DFT results

Formula  Symmetry  System  Functional  Remark  Result
borophosphosilicate glass (BPSG) with 3 B and 2 P atoms per 14 Si atoms (Si28B6P4O75 cell)  -  reaction B-O + H2 → B-H + H-O of one molecule with one B-O bond, at one 1.36 Å bond picked for a low product, with the attacked B bonded to 3 O, and the leaving O to 1 B and 1 Si at an angle of 149° to the bond, in the product  r2SCAN+rVV10  the glass is a bond-switching model; other bonds change too  Bader charge on B at the site of attack 2.22 e; AIM charge on the departing oxygen atom -1.48 e; QTAIM charge of the molecule's attacking H atom -0.60 e; atoms-in-molecules (AIM) net charge of the transferred hydrogen 0.66 e
gas-phase reaction SiH3(NSi2H6) → SiH3 + NSi2H6  -  NSi2H6: disilylamido  CCSD(T)//PBE0-D3(BJ)  not checked against measurements  bond dissociation enthalpy at 298 K 458.7 kJ mol⁻¹
gas-phase reaction In(SH)3 → In(SH)2 + SH  -  -  a collision-limit estimate on PBE0-D3(BJ)  not checked against measurements  log10(k∞,max/s⁻¹) at 200 °C -14.5; log10(k∞,max/s⁻¹) at 300 °C -8.8; log10(k∞,max/s⁻¹) at 400 °C -4.8
PdSe  P42/m  r2SCAN structure  DFT (r2SCAN)  its Fermi surface is small, so slight doping could change this greatly; it has a gap, or nearly one, in some functional, so may be no metal  (ρ₀λ)_a, constant mean free path 485 ×10⁻¹⁶ Ω m²; product of bulk resistivity and electron mean free path for current along c, with constant mean free path 411 ×10⁻¹⁶ Ω m²; resistivity times electron mean free path (same λ for all states, from the directional mean of the conductivity) 457 ×10⁻¹⁶ Ω m²
surface site with coordination number 5 on α-AlF3(01-12)  -  reaction Al* + 3 F* + 2 Zn(C2H5)2(g) → Al vacancy + AlF(C2H5)2(g) + 2 ZnF(C2H5)(g) at a top Al atom (originally bonded to 5 F), in-plane supercell area: 1.92 nm2  HSE06-D3(BJ)//r2SCAN+rVV10  r2SCAN+rVV10 missed its lab check on which materials etch  overall reaction energy, normalised to the number of atoms removed 6.54 eV
Ir  Fm-3m, cubic  Ir vacancy at the (111) intrinsic stacking fault  DFT (r2SCAN)  not checked against measurements  E_seg at the site nearest the fault plane, negative for binding -0.438 eV
gas-phase dissociative electron attachment e⁻ + MoCpCl(CO)2 → MoCl(CO)2 + Cp⁻  -  -  r2SCAN-D4//ωB97X-D3(BJ)  not checked against measurements; a ground state's spin is unsure  thermochemical onset at 0 K 2.19 eV
CHCHCHCC* → CHCHCH* + C2* on the Si-terminated (10-11) surface of hexagonal MoSi2  -  -  optB88-vdW//rev-vdW-DF2  the same calculation in rev-vdW-DF2 missed its lab check  activation energy (Ea) relative to the adsorbed reactant state 2.37 eV
gaseous ZrCl  -  name: zirconium monochloride  ωB97M-V//ωB97X-D3(BJ)  a ground state's spin is unsure  spin multiplicity of the ground state 4
free-standing slab model of the anatase (I41/amd) TiO2 (101) surface containing 6 cation layers  -  adsorbate-free (2 × 1) surface unit cell  r2SCAN+rVV10  not checked against measurements  average bond length d_avg of surface O coordinated to 2 metal atoms 1.83 Å; average Bader charge of surface O_2c -1.03 e; average bond length d_avg of surface O coordinated to 3 metal atoms 1.97 Å; average Bader charge of surface O_3c -1.21 e
monoclinic (P21/c) HfO2 with Y on 6.25% of the cation sites and compensating vacancies on 1.56% of the O sites, with the dopants filling adjacent cation planes in turn, normal to the polar phase's c axis  -  stress-free, Hf30Y2O63 cell  hybrid DFT (HSE06)  -  average low-frequency dielectric constant at constant strain 16.8; smallest principal static relative permittivity, strain-clamped 14.5; intermediate principal value of the clamped static dielectric tensor 17.1; largest principal static εr at constant strain 18.7
fluorine incorporated in place of oxygen in the amorphous In2O3 network  -  site: O, original coordination: 3 In (2.04, 2.05, 2.10 Å), Fermi level: CBM, reference states: ½F2 and ½O2  DD-PBE0  a learned potential made the glass; not checked against measurements; one site in one model; may include the glass's own relaxation  defect formation energy, q = +1 -1.02 eV
an extra Mg atom in amorphous Al2O3  -  charge +2, mean over cells  DFT (r2SCAN)  not checked against measurements; a learned potential made the glass; a lower path may be missing  barrier for 10 Å migration out of its deepest site 2.89 eV
H3PO4-mediated Si–N bond breaking with H3O⁺ participation in the SiF3-NHSiH3 cluster model of SiN_x in aqueous media  -  with 3 extra water molecules treated explicitly, 1 mol L⁻¹ preassembled etchant, via an associative pathway  r2SCAN-D4/SMD//B3LYP-D4  this method missed its lab check  G_TS4 − ΣG(isolated reactants) at 25 °C (cleavage of the Si–N bond and transfer of H) 13.0 kJ mol⁻¹; product-complex free energy at 25 °C, referenced to the free reactants -45.8 kJ mol⁻¹
gas-phase reaction BCl2(NHiPr) → BCl2(NH2) + propene  -  -  PBE0-D3(BJ)  not checked against measurements  one-step enthalpy of the transition state relative to the reactants at 298 K 317.9 kJ mol⁻¹; entropy change from reactants to transition state at 298 K and 1 bar, one step 13 J/(mol K)
fluorosilicate glass (SiOF) with 7 atomic percent fluorine (model composition Si36F8O68)  -  one H2O molecule, diffusion bottleneck of a single cell, in an Si11O11 ring, centered 1.96 Å from the closest atom of the guest-free glass, closest contact d(H–O) = 2.30 Å  transition-state theory on r2SCAN+rVV10  not checked against measurements; the glass is a bond-switching model; uncertain by an order of magnitude or more; a real film may be far more permeable  log10 of that cell's dilute-gas permeability in mol/(m s Pa) at 200 °C -14.9; log10 of that cell's dilute-gas permeability in mol/(m s Pa) at 400 °C -14.9; log10 of that cell's dilute-gas permeability in mol/(m s Pa) at 900 °C -14.7
low-density amorphous InGaZnO4 (4.75 g/cm³)  -  Ga atom (bonded to 4 O; 3.96 Å from the defect) at an O vacancy (charge 0; the missing O was bonded to 2 In and 1 Ga; nearest metals Ga at 1.4 Å, In at 1.7 Å, In at 2.3 Å, Ga at 3.3 Å and Zn at 3.8 Å)  LAK on r2SCAN geometries  such values missed their lab check; a learned potential made the glass  nuclear quadrupole coupling constant C_Q of ⁷¹Ga 12.8 MHz
bare RuAl(110) surface  -  surface Al atom (bonded to 6 Ru and 3 Al, and to N, C and Co of the adsorbate; 0.2 Å below the adsorbate-free surface's top heavy atom) beside intact adsorbed Co(CO)3(NO), at a coverage of 1.00/nm²  r2SCAN+rVV10  at best metastable, as a reacted form is lower  Al-Ru bond length (min) 2.41 Å; largest bond length d(Al–Ru) 2.71 Å; length of the shortest aluminum–aluminum bond 2.82 Å; largest bond length d(Al–Al) 2.90 Å; Al–N bond length to the adsorbate 2.12 Å; Al–C bond length to the adsorbate 2.33 Å
a free-standing (111) film of 5 cation layers cut from polar orthorhombic (Pca21) Hf0.5Zr0.5O2  -  polar axis c, Hf and Zr in alternate planes, with 3 H2O taken up on each face and 1 × (H⁺ taken off on the positive face and H⁺ added on the negative face) per 45 Å² cell  r2SCAN+rVV10  not checked against measurements  bond length averaged over cation layer 1 counting inward from the face toward which the polarization points 2.139 Å; bond length averaged over cation layer 2 counting inward from the face toward which the polarization points 2.136 Å; bond length averaged over cation layer 3 counting inward from the face toward which the polarization points 2.139 Å; bond length averaged over cation layer 4 counting inward from the face toward which the polarization points 2.138 Å; bond length averaged over cation layer 5 counting inward from the face toward which the polarization points 2.140 Å
amorphous oxide of In and Ga in the atomic ratio 3:1  -  random atom, no defects  LAK ΔSCF on r2SCAN geometries  not checked against measurements; a learned potential made the glass  site-averaged oxygen 1s core-electron binding energy shift (ΔCEBE) for the 5 sites bonded to 3 indium and 1 gallium atoms, relative to the oxygen mean in the defect-free film 0.32 eV; O 1s BE shift vs. the defect-free film's O mean (average of the 6 sites with 4 In as bonded neighbors) 0.10 eV; site-averaged oxygen 1s core-electron binding energy shift (ΔCEBE) for the 6 sites bonded to 1 indium and 2 gallium atoms, relative to the oxygen mean in the defect-free film 0.05 eV
O–Si bond cleavage in adsorbed SiO, leaving O* and Si*, on tetragonal WSi2(112) with Si termination  -  -  harmonic transition-state theory on r2SCAN+rVV10//rev-vdW-DF2  the same calculation in rev-vdW-DF2 missed its lab check on barriers  decadic logarithm of the forward rate coefficient in s⁻¹ at 200 °C 9.1; decadic logarithm of the forward rate coefficient in s⁻¹ at 300 °C 9.7; decadic logarithm of the forward rate coefficient in s⁻¹ at 400 °C 10.1; log10 of the reaction probability per gas-surface collision at 300 °C 0.0
OH adsorbed on Ru/Si-terminated CsCl-type RuSi(110)  -  -  rev-vdW-DF2  -  Bader net charge Q_ads -0.81 e; ΔWF on adsorption, 0.97 nm² per adsorbate -0.04 eV; highest adsorbate normal-mode frequency (harmonic approximation) 3679 cm^-1
gas-phase formation of TaClF4 and SiH2ClF from TaF5 and SiH2Cl2 via ligand exchange  -  -  transition-state theory with Eckart tunneling on ωB97M-V//ωB97X-D3(BJ)  not checked against measurements  log10 of the bimolecular rate constant in cm³/(molecule·s) at 100 °C (high-pressure limit) -19.1; log10 of the bimolecular rate constant in cm³/(molecule·s) at 200 °C (high-pressure limit) -18.2; log10 of the bimolecular rate constant in cm³/(molecule·s) at 300 °C (high-pressure limit) -17.5; log10 of the bimolecular rate constant in cm³/(molecule·s) at 400 °C (high-pressure limit) -17.0
AlN  -  Cd incorporated on the Al sublattice, charge -1, atom: N with 3 Al at 1.83 to 1.84 Å and 1 Cd at 2.17 Å, 2.2 Å from the defect  PBEsol ΔSCF on r2SCAN geometries  such values missed their lab check  change in nitrogen 1s binding energy from its perfect-crystal value -1.10 eV
a-In–Ga–Zn–O with cation ratio In:Ga:Zn = 2:1:1  -  Zn atom (neighbours O at 1.98, 2.00 and 2.01 Å; H at 1.64 Å; nearest metal Zn at 2.96 Å; 1.64 Å from the defect) at interstitial H (charge -1; as H on metal; nearest metals Zn at 1.6 Å, In at 2.0 Å, In at 2.4 Å, Zn at 2.8 Å and Ga at 3.7 Å)  DFT (r2SCAN)  not checked against measurements; a learned potential made the glass; usually not the lowest form at this charge; includes a lasting rearrangement of the glass; without the cell's charged background, about 0.2 eV higher per unit of positive charge; with the core hole its sign may differ  Zn 1s XPS binding energy shift (initial-state approximation) referenced to the mean of all Zn sites in the defect-free film 0.32 eV; change in the atom's initial-state Zn 1s binding energy on introducing the defect 0.25 eV
FeBr(CO)4⁺ → CO⁺ + FeBr(CO)3 (gas phase)  -  -  ωB97M-V//ωB97X-D3(BJ)  not checked against measurements; a ground state's spin is unsure  dissociation energy at 0 K 7.19 eV
interstitial H in amorphous In-Ga-Zn oxide (In:Ga:Zn = 1:3:6)  -  charge 0, with H bonded to Zn at 1.70 Å, Zn at 1.70 Å, and 2.38 Å from the nearest O  DFT (r2SCAN)  a learned potential made the glass  q_Bader(H) -0.33 e
the first transition state in the aqueous cleavage of the Si-N bond of Si(OH)F2-NHSiH3 (a cluster model of silicon nitride) by HF with H3O⁺  -  3 further explicit waters, etchant at 1 mol/L, its parts already together, associative path; at this point: Si-F forms and 2 H transfers  ωB97M-V/SMD//B3LYP-D4  -  WBI of the Si–N bond to the leaving group 0.82; central Si atomic charge (IAO) 1.98 e; leaving N atom charge (IAO) -1.20 e; Wiberg bond index of the forming Si–F bond 0.18
monoclinic HfO2(001) with a bridging hydroxyl coverage of 7.6 OH/nm²  -  reaction O-H* + MoO2Cl2 → O-MoO2Cl* + HCl (first ligand exchange), 1.06 nm² simulation cell  transition-state theory on RPBE//r2SCAN+rVV10  r2SCAN+rVV10 missed its lab check on barriers; a lower path may exist  log10(rate/s⁻¹) per free site from the gas at 1 Torr, 400 °C -7.7; log k (base 10, s⁻¹) referenced to the adsorbed state, T = 100 °C -3.7; log k (base 10, s⁻¹) referenced to the adsorbed state, T = 200 °C 0.1; log k (base 10, s⁻¹) referenced to the adsorbed state, T = 300 °C 2.5; log k (base 10, s⁻¹) referenced to the adsorbed state, T = 400 °C 4.2
a-In–Ga–Zn–O with cation ratio In:Ga:Zn = 4:1:1  -  O atom (bonded to 3 In and 1 Ga; 3.94 Å from the defect) at interstitial H (charge -1; as a hydroxyl; nearest metals In at 2.3 Å, Zn at 2.4 Å, In at 2.5 Å, Zn at 2.5 Å and In at 2.7 Å)  HSE06 on r2SCAN geometries  such values missed their lab check; a learned potential made the glass; it may ionize in a larger cell; metals trap two of the electrons, and in HSE06 such forms are almost never as stable as charge +1; the sign means little, as η is near 1  ¹⁷O C_Q -2.20 MHz
CO adsorbed on the Ru(0001) surface precovered with 7.9 × 10^14 O atoms/cm²  -  periodic surface cell of 1.02 square nanometres  rev-vdW-DF2  -  d(C_ads–Ru_surf), shortest 1.91 Å; C-O bond length of the adsorbed species 1.15 Å
OH adsorbed on a freestanding MoS2 monolayer with one S vacancy per 16 top-layer S sites  -  molecular adsorption, coverage 0.72 nm⁻²  HSE06-D3//r2SCAN+rVV10  not checked against measurements  adsorption energy (negative if bound) -3.84 eV